surface-hydroxylated (0001) α-Al₂O₃ (areal density of bridging OH = 15.3 nm⁻²), Al atom (in C3H8AlO2; bonded to 2 O, and to 3 O of the surface) of the adsorbed product of the step O-AlMe(OiPr)* + H2O → O-Al(OH)(OiPr)* + CH4 (earlier: AlMe2(OiPr) monomer binds at O-H and loses Me as CH4), surface coverage 0.73 nm⁻²
functional: HSE06 ΔSCF on r²SCAN+rVV10 geometries
remark: its lab check passed, but had no case like this; its calibration, in a metal, may not carry over; the product may have lower forms
binding energy Eb of the aluminum 2p3/2 level with respect to the vacuum level of the surface without adsorbates (calibrated to one measured line): 77.68 eV